Computed values

[vdW-DF-cx] BaHOCl in Pnma, (010) facet, 11.9 Å film: conduction band minimum below the vacuum level = 0.35 eV
[SCAN] strontium magnesium iodide (SrMg₂I₆), Br_I center (next to 2 Mg and 1 Sr) in a sheet, 1 in 18: conduction band minimum below the vacuum level = 2.69 eV
[DFT-LDA] RhClI₂ in C2/m, two-dimensional crystal, 1 layer: conduction band minimum below the vacuum level = 4.46 eV
[HSEsol] Ga₃NP₂ in Imm2, (010) facet, 10.9 Å film: conduction band minimum below the vacuum level = 4.59 eV